Calculations on an O atom (neighbours Ga at 1.84 Å (which has 3 O), Ga at 1.88 Å (4 O), Ga at 1.93 Å (5 O); 2.86 Å from the defect) at an O vacancy holding one H (charge 0; as H on metal; the missing O was bonded to 2 Ga and 1 Zn; nearest metals Ga at 1.8 Å, Zn at 2.0 Å, Ga at 2.4 Å, Ga at 2.6 Å and Zn at 3.2 Å) in amorphous gallium zinc oxide with an atomic Ga:Zn ratio of 2:1 with r²SCAN (remark: a learned potential made the glass; it may ionize in a larger cell; this form is never the stable one in HSE06) yield a spin-up minus spin-down s-electron count in the atomic PAW sphere of 0.005 electrons and a p spin population ρp inside the atom's PAW sphere of 0.044 electrons. Calculations on a Ga atom (neighbours O at 1.85, 1.85, 1.87 and 1.90 Å; nearest metal In at 2.97 Å; 3.08 Å from the defect) at an O vacancy holding one H (charge 0; as H on metal; the missing O was bonded to 3 Ga; nearest metals Ga at 1.6 Å, Ga at 2.2 Å, Ga at 2.6 Å, Ga at 2.8 Å and Ga at 3.1 Å) in amorphous In-Ga oxide (In:Ga = 1:2) with LAK on r2SCAN geometries (remark: a learned potential made the glass; this form is never the stable one in HSE06) yield a spin-up minus spin-down s-electron count in the atomic PAW sphere of 0.001 electrons, a p spin population ρp inside the atom's PAW sphere of 0.001 electrons and a local d spin magnetization in the PAW sphere of 0.001 electrons. With LAK on r2SCAN geometries, we obtain for an H atom (neighbours Zn at 1.78 Å (which has 3 O), In at 1.86 Å (4 O); nearest O at 2.70 and 2.70 Å) at an O vacancy holding one H (charge 0; as H on metal; the missing O was bonded to 1 In, 1 Ga and 1 Zn; nearest metals Ga at 2.1 Å, Zn at 2.2 Å, In at 2.2 Å, Zn at 3.3 Å and Zn at 3.5 Å) in amorphous In-Ga-Zn oxide (In:Ga:Zn = 1:3:6) (remark: a learned potential made the glass; it may ionize in a larger cell; this form is never the stable one in HSE06) a spin-up minus spin-down s-electron count in the atomic PAW sphere of 0.008 electrons. Calculations on an O atom (neighbours Zn at 1.86 Å (which has 3 O), In at 2.07 Å (5 O), In at 2.13 Å (5 O); 2.74 Å from the defect) at interstitial H (charge 0; as H on metal; nearest metals Zn at 1.8 Å, In at 2.2 Å, In at 2.8 Å, In at 3.0 Å and Zn at 3.1 Å) in amorphous indium zinc oxide with an atomic In:Zn ratio of 5:1 with LAK on r2SCAN geometries (remark: a learned potential made the glass; the structure isn't a minimum in HSE06; this form is never the stable one in HSE06) yield a spin-up minus spin-down s-electron count in the atomic PAW sphere of 0.001 electrons and a p spin population ρp inside the atom's PAW sphere of 0.047 electrons. With LAK on r2SCAN geometries, we obtain for a Zn atom (neighbours O at 1.92, 1.94 and 1.97 Å; H at 1.86 Å; nearest metal Zn at 2.95 Å; 1.86 Å from the defect) at an O vacancy holding one H (charge 0; as H on metal; the missing O was bonded to 2 In and 2 Zn; nearest metals In at 1.6 Å, In at 2.1 Å, Zn at 2.3 Å, Zn at 3.1 Å and Zn at 3.5 Å) in a-InGaZnO (In:Ga:Zn = 5:1:6) (remark: a learned potential made the glass; it may ionize in a larger cell; this form is never the stable one in HSE06) a spin-up minus spin-down s-electron count in the atomic PAW sphere of 0.005 electrons, a p spin population ρp inside the atom's PAW sphere of 0.010 electrons and a local d spin magnetization in the PAW sphere of 0.005 electrons. With HSE06 on r2SCAN geometries, we obtain for an In atom (neighbours O at 2.08, 2.10, 2.15, 2.15 and 2.18 Å; nearest metal Ga at 3.05 Å; 4.96 Å from the defect) at an O vacancy holding one H (charge 0; as H on metal; the missing O was bonded to 1 In, 1 Ga and 2 Zn; nearest metals Zn at 1.9 Å, Ga at 1.9 Å, Zn at 2.4 Å, In at 2.4 Å and Ga at 2.6 Å) in a-InGaZnO (In:Ga:Zn = 3:2:1) (remark: a learned potential made the glass; this form is never the stable one in HSE06) a spin-up minus spin-down s-electron count in the atomic PAW sphere of 0.001 electrons, a p spin population ρp inside the atom's PAW sphere of 0.001 electrons and a local d spin magnetization in the PAW sphere of 0.001 electrons. With HSE06 on r2SCAN geometries, we obtain for an O atom (neighbours In at 2.15 Å (which has 5 O), In at 2.20 Å (4 O), In at 2.22 Å (6 O), In at 2.40 Å (6 O); 3.27 Å from the defect) at an O vacancy holding one H (charge 0; as H on metal; the missing O was bonded to 2 In and 1 Ga; nearest metals In at 2.0 Å, Ga at 2.2 Å, Ga at 2.9 Å, In at 3.3 Å and In at 3.6 Å) in amorphous indium gallium oxide with an atomic In:Ga ratio of 3:1 (remark: a learned potential made the glass; it may ionize in a larger cell; this form is never the stable one in HSE06) a spin-up minus spin-down s-electron count in the atomic PAW sphere of 0.012 electrons and a p spin population ρp inside the atom's PAW sphere of 0.045 electrons. Calculations on an O atom (neighbours Ga at 1.85 Å (which has 3 O), Zn at 1.99 Å (4 O), In at 2.22 Å (6 O); 2.9 Å from the defect) at an O vacancy with one H 3.6 Å away (charge 0; as H on metal; the missing O was bonded to 3 In and 1 Ga; the metals nearest to the vacant site are Zn at 1.7 Å, Ga at 1.8 Å, In at 2.5 Å, Zn at 2.9 Å and Zn at 3.5 Å) in a-InGaZnO (In:Ga:Zn = 3:1:2) with r²SCAN (remark: a learned potential made the glass; this form is never the stable one in HSE06) yield a spin-up minus spin-down s-electron count in the atomic PAW sphere of 0.006 electrons and a p spin population ρp inside the atom's PAW sphere of 0.052 electrons. Calculations on an In atom (neighbours O at 2.11, 2.12, 2.14, 2.19, 2.24 and 2.38 Å; nearest metal In at 3.13 Å; 4.39 Å from the defect) at an O vacancy with one H 2.0 Å away (charge 0; as H on metal; the missing O was bonded to 3 In and 1 Zn; the metals nearest to the vacant site are In at 1.9 Å, Ga at 1.9 Å, In at 2.5 Å, In at 3.0 Å and Zn at 3.0 Å) in a-InGaZnO (In:Ga:Zn = 4:1:1) with HSE06 on r2SCAN geometries (remark: a learned potential made the glass; the structure isn't a minimum in HSE06; it may ionize in a larger cell; this form is never the stable one in HSE06) yield a spin-up minus spin-down s-electron count in the atomic PAW sphere of 0.001 electrons, a p spin population ρp inside the atom's PAW sphere of 0.000 electrons and a local d spin magnetization in the PAW sphere of 0.000 electrons. With HSE06 on r2SCAN geometries, we obtain for an H atom (neighbours In at 1.72 Å (which has 4 O), In at 2.18 Å (4 O); nearest O at 2.11 and 2.61 Å) at an O vacancy with one H 2.4 Å away (charge 0; as H on metal; the missing O was bonded to 3 In and 1 Ga; the metals nearest to the vacant site are Ga at 1.6 Å, In at 2.3 Å, In at 2.5 Å, In at 3.6 Å and Ga at 3.8 Å) in a-InGaZnO (In:Ga:Zn = 3:1:1) (remark: a learned potential made the glass; it may ionize in a larger cell; this form is never the stable one in HSE06) a spin-up minus spin-down s-electron count in the atomic PAW sphere of 0.021 electrons. Calculations on an In atom (neighbours O at 2.12, 2.12, 2.21, 2.22, 2.30 and 2.33 Å; nearest metal Zn at 2.97 Å; 4.78 Å from the defect) at an O vacancy with one H 2.1 Å away (charge 0; as H on metal; the missing O was bonded to 4 Zn; the metals nearest to the vacant site are Zn at 1.9 Å, Zn at 2.0 Å, Zn at 2.1 Å, Zn at 2.4 Å and Zn at 2.7 Å) in amorphous In-Zn oxide (In:Zn = 1:5) with HSE06 on r2SCAN geometries (remark: a learned potential made the glass; it may ionize in a larger cell; this form is never the stable one in HSE06) yield a spin-up minus spin-down s-electron count in the atomic PAW sphere of 0.005 electrons, a p spin population ρp inside the atom's PAW sphere of 0.000 electrons and a local d spin magnetization in the PAW sphere of 0.000 electrons. With r²SCAN, we obtain for an O atom (neighbours Ga at 1.84 Å (which has 4 O), Ga at 1.92 Å (5 O), Ga at 1.98 Å (3 O); 3.33 Å from the defect) at an O vacancy holding one H (charge 0; as H on metal; the missing O was bonded to 3 Ga; nearest metals Ga at 1.7 Å, Ga at 2.5 Å, Ga at 2.7 Å, Ga at 3.2 Å and Ga at 3.7 Å) in non-crystalline Ga2O3 (remark: a learned potential made the glass; this form is never the stable one in HSE06) a spin-up minus spin-down s-electron count in the atomic PAW sphere of 0.010 electrons and a p spin population ρp inside the atom's PAW sphere of 0.051 electrons. With HSE06 on r2SCAN geometries, we obtain for an In atom (neighbours O at 2.13, 2.14, 2.14, 2.15, 2.21 and 2.45 Å; nearest metal Zn at 3.02 Å; 3.59 Å from the defect) at an O vacancy (charge +1; the missing O was bonded to 3 Ga; nearest metals Ga at 1.8 Å, Ga at 1.9 Å, Ga at 2.2 Å, Zn at 2.8 Å and Ga at 3.5 Å) in a-InGaZnO (In:Ga:Zn = 1:2:1) (remark: a learned potential made the glass; this form is never the stable one in HSE06) a spin-up minus spin-down s-electron count in the atomic PAW sphere of 0.002 electrons, a p spin population ρp inside the atom's PAW sphere of 0.002 electrons and a local d spin magnetization in the PAW sphere of 0.001 electrons. With HSE06 on r2SCAN geometries, we obtain for an H atom (neighbours In at 1.94 Å (which has 5 O), In at 2.08 Å (4 O); nearest O at 2.59 and 2.65 Å) at an O vacancy holding one H (charge 0; as H on metal; the missing O was bonded to 3 In; nearest metals In at 2.0 Å, In at 2.1 Å, Ga at 2.4 Å, In at 2.6 Å and Ga at 3.1 Å) in a-InGaZnO (In:Ga:Zn = 2:3:1) (remark: a learned potential made the glass; it may ionize in a larger cell; this form is never the stable one in HSE06) a spin-up minus spin-down s-electron count in the atomic PAW sphere of 0.010 electrons. Calculations on an In atom (neighbours O at 2.06, 2.07, 2.20 and 2.24 Å; nearest metal In at 2.98 Å; 1.99 Å from the defect) at an O vacancy holding one H (charge 0; as H on metal; the missing O was bonded to 4 In; nearest metals In at 1.9 Å, In at 2.0 Å, In at 2.5 Å, In at 2.9 Å and In at 4.1 Å) in a-InGaZnO (In:Ga:Zn = 10:1:1) with LAK on r2SCAN geometries (remark: a learned potential made the glass; it may ionize in a larger cell; this form is never the stable one in HSE06) yield a spin-up minus spin-down s-electron count in the atomic PAW sphere of 0.056 electrons, a p spin population ρp inside the atom's PAW sphere of 0.049 electrons and a local d spin magnetization in the PAW sphere of 0.006 electrons. Calculations on an O atom (neighbours Ga at 1.84 Å (which has 3 O), Ga at 1.94 Å (5 O), Zn at 2.12 Å (4 O); 2.99 Å from the defect) at an O vacancy (charge +1; the missing O was bonded to 3 Ga and 1 Zn; nearest metals Ga at 1.7 Å, Ga at 1.9 Å, Ga at 2.3 Å, Zn at 2.4 Å and Ga at 3.1 Å) in amorphous Ga-Zn oxide (Ga:Zn = 1:2) with LAK on r2SCAN geometries (remark: a learned potential made the glass; this form is never the stable one in HSE06) yield a spin-up minus spin-down s-electron count in the atomic PAW sphere of 0.003 electrons and a p spin population ρp inside the atom's PAW sphere of 0.053 electrons. With LAK on r2SCAN geometries, we obtain for a Ga atom (neighbours O at 1.84, 1.84 and 1.87 Å; H at 1.62 Å; nearest metal Ga at 3.01 Å; 1.62 Å from the defect) at an O vacancy holding one H (charge 0; as H on metal; the missing O was bonded to 1 In, 1 Ga and 2 Zn; nearest metals Ga at 2.0 Å, In at 2.1 Å, Zn at 2.1 Å, Ga at 2.9 Å and Zn at 3.3 Å) in a-InGaZnO4 obtained at a quenching rate of 3 K ps⁻¹ (remark: a learned potential made the glass; this form is never the stable one in HSE06) a spin-up minus spin-down s-electron count in the atomic PAW sphere of 0.007 electrons, a p spin population ρp inside the atom's PAW sphere of 0.009 electrons and a local d spin magnetization in the PAW sphere of 0.001 electrons. With HSE06 on r2SCAN geometries, we obtain for a Zn atom (neighbours O at 1.93, 1.96 and 1.98 Å; H at 1.76 Å; nearest metal Ga at 2.97 Å; 1.76 Å from the defect) at an O vacancy holding one H (charge 0; as H on metal; the missing O was bonded to 2 Ga and 1 Zn; nearest metals Ga at 1.8 Å, Ga at 1.8 Å, Zn at 1.9 Å, Zn at 3.3 Å and Zn at 3.4 Å) in amorphous gallium zinc oxide with an atomic Ga:Zn ratio of 1:5 (remark: a learned potential made the glass; it may ionize in a larger cell; this form is never the stable one in HSE06) a spin-up minus spin-down s-electron count in the atomic PAW sphere of -0.001 electrons, a p spin population ρp inside the atom's PAW sphere of 0.002 electrons and a local d spin magnetization in the PAW sphere of 0.009 electrons.